First-principles data

clean (110)-oriented RuAl surface, surface Ru atom (bonded to 6 Al and 4 Ru, and to 2 C of the adsorbate; 0.1 Å above the adsorbate-free surface's top heavy atom; one of 2 alike) beside intact adsorbed HfCp(NMe2)3, adsorbed at an areal density of 1.00/nm² by r²SCAN+rVV10 (remark: partly dissociated, with a bond stretched by over 18%; at best metastable, as a reacted form is lower) => shortest Ru-Al bond distance 2.54 Å, Ru-Al bond length (max) 2.66 Å, minimum bond distance r_min(Ru–Ru) 2.99 Å, longest Ru–Ru bond length 3.07 Å, length of the shortest ruthenium–carbon bond to the adsorbate 2.18 Å, max. Ru-C bond length (substrate-adsorbate) 2.24 Å